Calculated properties

- Ni₂Cu₄SnSb₇ [No. 6]: AM05 (remark: doubtful: it includes the strain energy of another functional's geometry) enthalpy of formation 0.09 eV atom⁻¹
- Sm₂NiSnO₆ [No. 123]: DFT-PBEsol enthalpy of formation -2.17 eV atom⁻¹
- Y₃FeMg₅ [No. 189]: SOGGA (remark: not the ground state) enthalpy of formation 0.09 eV atom⁻¹
- SrAu₂SiS₄ [No. 23]: PET-MAD-S 1.6 (machine-learned potential) enthalpy of formation -0.96 eV atom⁻¹